1. Sc4C3 [I-43d, No. 220]: hybrid DFT (HSE06) minimum direct CB1–CB2 splitting near the CBM (HSE06, up to 5 eV) 0.00 eV, limited electron density-of-states effective mass (HSE06) 0.94 m₀
2. SiBAs [Imm2, No. 44]: hybrid DFT (HSE06) minimum direct CB1–CB2 splitting near the CBM (HSE06, up to 5 eV) 0.11 eV
3. zinc silicate-II: hybrid DFT (HSE06) minimum direct CB1–CB2 splitting near the CBM (HSE06, up to 5 eV) 3.83 eV